Formula, System, Method, Remark, Result
hydroxylated monoclinic HfO2(-111) surface with 2.3 terminal and 2.3 bridging OH groups per nm², "reaction [C4H9S]* + HfCl4 → Cl* + [C4H9S]HfCl3* at a full inhibitor layer of butanethiol (bound by BuSH + OH* → C4H9S* + H2O; 3.8 per nm²), supercell area 1.31 nm², p_gas = 10 Pa", transition-state theory on rev-vdW-DF2//r2SCAN+rVV10, "not checked against measurements; from a constrained structure, not a true saddle; the top may be a constrained point on the way into the layer; the top of the way in, as none of the reaction's own was located; with estimated vibrations", "Arrhenius parameter Ea for the rate constant from the adsorbed state at 250 °C 0.73 eV; log10 of the rate constant from the adsorbed state in s⁻¹ at 250 °C 7.0; log10 of the forward turnover frequency in s⁻¹ at 250 °C, neglecting the reverse reaction -0.3"
amorphous SiO2 with 4.1 OH per nm², "reaction O-H* + TiI4 → O-TiI3* + HI at a full inhibitor layer of (dimethylamino)trimethylsilane (bound by SiMe3(NMe2) + H* → SiC3H9* + C2H7N; 2.8 per nm²), less one molecule per cell,, 1.45 nm² cell", rev-vdW-DF2//r2SCAN+rVV10, not checked against measurements; one patch of a glass that a learned potential made; the slab has a lower form, "ΔETS (vs. separated reactants) 0.49 eV; activation energy from the adsorbed state 1.00 eV; TS energy on the inhibited surface relative to that on the uninhibited surface, each at its best site 0.77 eV; energy of the adsorbed products relative to the separated reactants 0.17 eV; reaction energy including product desorption, relative to the separated reactants 0.25 eV"
clean (110) facet of W, "reaction AlEt3 → C6H14Al* + H* (by C-H scission; AlEt3 = triethylaluminium) at a full inhibitor layer of butanethiol (bound by BuSH → C4H9S* + ½ H2; 6.1 per nm²), supercell area 1.48 nm², p_gas = 10 Pa", transition-state theory on optB88-vdW//r2SCAN+rVV10, "not checked against measurements; from a constrained structure, not a true saddle; with estimated vibrations", Arrhenius parameter Ea for the rate constant from the adsorbed state at 250 °C 3.85 eV; log10 of the rate constant from the adsorbed state in s⁻¹ at 250 °C -26.9; log10 of the fraction of impinging molecules that react at 250 °C -39.0
"TiN(111), with a full layer of O in the places of the next N, and H on one O in three", "reaction C5H13O2Si* + H2O → C5H14O3Si + H* at a full inhibitor layer of trimethoxy(propyl)silane (bound by Si(nPr)(OMe)3 + H* → SiC5H13O2* + CH4O; 1.8 per nm²), 1.62 nm² cell, gas at 10 Pa", transition-state theory on optB88-vdW//r2SCAN+rVV10, r2SCAN+rVV10 missed its lab check on layers' densities and losses; other bonds change too; with estimated vibrations, log10 of the rate constant from the adsorbed state in s⁻¹ at 250 °C -12.7
clean (111) facet of Cu, "reaction Ru(EtCp)2 → C14H17Ru* + H* (by C-H scission; Ru(EtCp)2 = bis(ethylcyclopentadienyl)ruthenium) at a full inhibitor layer of butylsilane (bound by SiH3(nBu) → SiC4H11* + ½ H2; 6.1 per nm²), less one molecule per cell,, supercell area 1.48 nm², p_gas = 10 Pa", transition-state theory on optB88-vdW//r2SCAN+rVV10, "not checked against measurements; a product has no bond to the surface, and might desorb; an unconfirmed saddle; with estimated vibrations", log10 of the reverse rate constant in s⁻¹ at 250 °C 4.4